Computed values

Na2Li2Ca4SbAsP2 (space group Pm) by PBEsol => harmonic mean of the directional hole effective masses 1.036 m0, G_Hill 18.64 GPa, VRH-averaged elastic modulus E 47.82 GPa, ω_max(Γ) of the simulation cell 331.1 cm-1, mixing enthalpy with respect to Pm NaLiCa2AsP and Pm NaLiCa2SbP 1.674 meV/atom, Poisson's ratio νH in the Hill approximation 0.283